Calculated properties

Within r²SCAN, Nb3MoN2 (P3m1) is found to have a bulk modulus B of 250 GPa.

Within SevenNet-l3i5 (machine-learned potential), Pb2Ge3O8 (C2/m) is found to have a bulk modulus B of 53 GPa.

Within PBEsol, LaNi12B6 (R-3m) is found to have a bulk modulus B of 211 GPa.

Within PBEsol, TaSbO5 (Pmc2_1) is found to have a bulk modulus B of 193 GPa.

Cu2Al (I4/mmm) was studied in PBEsol, where its bulk modulus B equals 146 GPa.

Within PBEsol, CaAg6Ge2 (P4/mmm) is found to have a bulk modulus B of 92 GPa.

Within PBEsol, CoPtNi2Al4 (P4mm) is found to have a bulk modulus B of 183 GPa.

Within PET-OMat-S (machine-learned potential), ScRuAl5 (P4/mmm) is found to have a bulk modulus B of 99 GPa.

Within r²SCAN, Pt2Pd3 (I4/mmm) is found to have a bulk modulus B of 220 GPa.

Within HSE06, Ba2Cu2Cd2S5 (C2/m) is found to have a bulk modulus B of 46 GPa.

Within PBEsol, Ba2AuP (R3m) is found to have a bulk modulus B of 29 GPa.

RbTlSc2Se4 (P-6m2) was studied in HSE06, where its bulk modulus B equals 44 GPa.

Within r²SCAN, Ga2Al4P3As3 (P3m1) is found to have a bulk modulus B of 82 GPa.

Within HSE06, MgY3Al2 (P4/mmm) is found to have a bulk modulus B of 58 GPa.

HfTaAl (P6_3/mmc) was studied in PBEsol, where its bulk modulus B equals 152 GPa.

Within r²SCAN, Ba2CoLiN (P4/mmm) (at the lattice parameters of Ba2CoAgN) is found to have a bulk modulus B of 52 GPa.

Sr2PdAl (R3m) was studied in PBEsol, where its bulk modulus B equals 24 GPa.

Lu3ZrRu4 (C2/m) was studied in MACE-MPA-0 (machine-learned potential), where its bulk modulus B equals 134 GPa.

ZrPdCuTl (F-43m) was studied in SevenNet-0 (machine-learned potential), where its bulk modulus B equals 135 GPa.

Within PBEsol, CrMg2AuN (P4/mmm) (remark: not the ground state) is found to have a bulk modulus B of 94 GPa.

Within PET-OMat-S (machine-learned potential), ZrS (P6_3/mmc) is found to have a bulk modulus B of 135 GPa.

Within r²SCAN, VFeCu4 (Cmmm) (remark: doubtful) is found to have a bulk modulus B of 145 GPa.

ZnInAsS (R3m) (on the lattice of CdInAsS) was studied in PBEsol, where its bulk modulus B equals 37 GPa.

Within PET-OMat-S (machine-learned potential), CuMo8 (I4/mmm) (at the lattice parameters of TiMo8) is found to have a bulk modulus B of 199 GPa.